monoclinic Nb₂TlPS₁₀ (Pc) | r2SCAN+rVV10 | shortest P–S bond length: 1.98 Å | first-neighbor distance r(S–S): 2.03 Å | shortest Nb–S bond length: 2.47 Å | shortest Tl–S bond length: 3.12 Å
Co2Si-type Ni₂Ge, (001) facet, terminated by Ni over Ge | r²SCAN | E_surf: 1.8 J m⁻²
C-type Y₂O₃, N_O-Al_Y | HSE | (0/−1) charge transition level above the VBM: 2.79 eV | (0/−1) charge transition level below the CBM: 2.87 eV
Ru2HfSi (Fm-3m), interstitial H | r2SCAN with HSE06 band edges | (+1/0) charge transition level above the VBM: 0.81 eV | (+1/0) charge transition level below the CBM: 0.02 eV
rhombohedral DyOF, C_O | r2SCAN with HSE06 band edges (remark: further charges may be stable) | number of unpaired electrons (q = +4): 0.00 | number of unpaired electrons (q = +2): 2 | number of unpaired electrons (q = +1): 1 | number of unpaired electrons (q = 0): 2 | number of unpaired electrons (q = -1): 1 | number of unpaired electrons (q = -2): 0.00
orthorhombic In₂Sr₃P₄ (Pnnm), (100) facet, terminated by a half-occupied layer of Sr over In | r2SCAN+rVV10 | position of filled surface states above the valence band edge: 0.17 eV | azimuthally averaged tensile surface stress: 0.4 N/m
orthorhombic ordered Cs₀.₇₅Na₀.₂₅Pb (Cmcm), (110) facet, terminated by 2 Cs over Pb, from the bulk band edges | r²SCAN | conduction band minimum below the vacuum level: 1.5 eV
HgCd7Te8 (F-43m), (110) surface, ending in Cd4Te4 over HgCd3Te4, from the bulk band edges | HSE | valence band maximum below the vacuum level: 5.7 eV
monoclinic MgCu₂SiSeS₃ (Cm), F_Se, in the growth that favours it most | r2SCAN with HSE06 band edges | defect formation energy at mid-gap: 2.22 eV
tetragonal TiBa₂Ge₂O₈ (P4bm), (110) facet, terminated by a half-occupied layer of O over Ba, from the bulk band edges | HSE | conduction band minimum below the vacuum level: 1.4 eV
tetragonal AlAgGeO₄ (I4̄), (112) facet, terminated by a half-occupied layer of O over AgAlGe, from the bulk band edges | HSE | valence band maximum below the vacuum level: 7.3 eV
RuNbSb half-Heusler, (100) facet, terminated by a half-occupied layer of Ru over NbSb | r²SCAN | E_vac − E_F: 3.7 eV
tetragonal AgY₅Te₄ (I4/m), (101) facet, terminated by Te over Y and Te and, on the other side, terminated by Y over Te, Y and Ag | r2SCAN+rVV10 | mean specific surface energy: 1.05 J m⁻² | mean direction-averaged surface stress (tensile positive): 0.5 N/m
KNdS2 (R-3m), interstitial H | HSE (remark: 4f levels left out) | (+1/−1) charge transition level above the VBM: 2.13 eV | (+1/−1) charge transition level below the CBM: 1.00 eV
wurtzite GaN (P63mc), Fe on Ga's site next to interstitial Ga | HSE (remark: Fe_Ga–Ga_i(+1) has rearranged away from the named sites) | pair binding energy (Fe_Ga× + Gaᵢ• ⇌ (Fe_Ga-Gaᵢ)•, positive if bound): 3.41 eV
rhombohedral HfMnO₃ (R3̄), (101̄4) facet, terminated by O over 2 O, from the bulk band edges | HSE | valence band maximum below the vacuum level: 6.7 eV